Calculations on a two-dimensional crystal of niobium diselenide (uniaxial strain ε_yy = +1.5%, y in-plane and ⊥ shortest lattice vector) with optB88-vdW (remark: without LO-TO splitting) yield a highest zone-center phonon of 280 cm⁻¹. Calculations on LaYAl2O6 (I-42m) (+3% (100) biaxial strain, out-of-plane dimension fixed) with r2SCAN+D3(BJ) yield a calculated band gap of 3.97 eV. Calculations on Na2TaNbO6 (R3) (-1.5% biaxial strain in the (0001) plane) with GGA-PBE yield a lowest optical phonon at the zone centre (negative if imaginary) of 95.08 cm⁻¹. Calculations on TaCo2Ag (Fm-3m) (constrained to the TaRu2Ag lattice) with GGA-PBE yield a mean distance to the nearest neighbour of 2.730 Å and a mean distance from the Co site to its 8 nearest neighbours of 2.730 Å.